| Crystal | Space group | System | Functional | Remark | Result |
|---|---|---|---|---|---|
| Ba2Ca2P2O | I4/mmm | - | r2SCAN | - | m$_{e}$* 0.26 m_e |
| Br$_{4}$Ca$_{2}$CdI$_{2}$ | No. 12 | - | r²SCAN+D3(BJ) | - | average volume per atom 34.1 Å³/atom |
| Mg$_{4}$SSe$_{2}$Te | No. 115 | - | r2SCAN | - | average volume per atom 27.0 Å³/atom |
| Rb2NaIrCl6 | Fm-3m | - | r2SCAN | - | m$_{e}$* 0.70 m_e |
| TaTiC2 | Pmmn | - | HSE06 | - | near-Fermi-level density of states (DOS, window half-width ≈ 0.2 eV) 0.227 states/eV per atom |
| WMoS3Se | P3m1 | at 4 GPa | vdW-DF3-opt1 | - | average volume per atom 17.2 Å³/atom |
| InS | R3m | -1.2% biaxial strain in the (0001) plane | BEEF-vdW | - | strain energy 2.316 meV per atom; mean in-plane normal stress in the tension-positive convention -1.034 GPa |
| AlIrNbNi | No. 216 | - | r2SCAN | - | near-Fermi-level density of states (DOS, window half-width ≈ 0.2 eV) 1.050 states/eV per atom; average v$_{F}$ 2.127 10⁵ m/s |
| AsBaO$_{3}$ | No. 160 | - | r²SCAN+D4 | - | m$_{e}$* 0.48 m_e |
| Ti2V | P-3m1 | - | PET-OMAD-S (machine-learned potential) | without LO-TO splitting | highest phonon wavenumber at q = 0 (without LO–TO splitting) 180 1/cm |
| AgCu | Pm-3m | - | LAK | - | formation energy 0.15 eV atom⁻¹ |
| Cu2InScO4 | P2/m | - | PET-OMAD-S (machine-learned potential) | without LO-TO splitting | highest phonon wavenumber at q = 0 (without LO–TO splitting) 669 1/cm |
| BaPdSr$_{3}$ | No. 107 | - | HSE06 | - | calculated band-gap energy 0.00 eV |
| Ga$_{4}$SeTe$_{3}$ | No. 6 | +3% shear strain between [100] and [010] | HSE06+D3(BJ) | - | calculated band-gap energy 0.69 eV |
| CsNa$_{2}$NbO$_{4}$ | No. 121 | - | r²SCAN+D3(BJ) | without LO-TO splitting | highest phonon wavenumber at q = 0 (without LO–TO splitting) 812 1/cm |
| GaHf$_{3}$ | No. 223 | - | HSE06 | - | calculated band-gap energy 0.00 eV |
| GeMg$_{4}$Se$_{5}$ | No. 87 | - | WC | doubtful | m$_{e}$* 0.34 m_e |
| B2 MnNi | - | - | LDA | - | near-Fermi-level density of states (DOS, window half-width ≈ 0.2 eV) 1.021 states/eV per atom; average v$_{F}$ 3.053 10⁵ m/s; spin polarization around the Fermi energy -32.04 %; largest local magnetic moment (spin contribution) 3.175 μ_B |
| Br$_{2}$K | No. 12 | +3% biaxial strain in the (100) plane | PBEsol | - | strain energy 2.619 meV per atom; mean in-plane normal stress in the tension-positive convention 0.346 GPa |
| Fe2Co3Sn | P-3m1 | - | PBEsol | - | near-Fermi-level density of states (DOS, window half-width ≈ 0.2 eV) 1.147 states/eV per atom; spin polarization around the Fermi energy -68.33 %; Voigt–Reuss–Hill shear modulus 69.47 GPa; E$_{VRH}$ 184.9 GPa; elastic stiffness coefficient c$_{11}$ 310.7 GPa; elastic stiffness coefficient c$_{12}$ 135.4 GPa |
| FO$_{4}$Rb$_{3}$S | No. 215 | - | HSE06 | - | lowest optical phonon frequency at Γ (imaginary shown as negative) 34.90 1/cm |
| CuPd$_{5}$Ti$_{2}$ | No. 139 | -3.6% biaxial strain in the (001) plane, other dimensions held | LDA | - | near-Fermi-level density of states (DOS, window half-width ≈ 0.2 eV) 1.244 states/eV per atom; largest local magnetic moment (spin contribution) 0.003 μ_B |
| Mo$_{4}$Ta | No. 87 | +2.4% biaxial strain in the (001) plane | r²SCAN+SOC | - | average volume per atom 16.6 Å³/atom |
| AcAgOSe | P4/nmm | - | HISS | - | calculated band-gap energy 2.40 eV |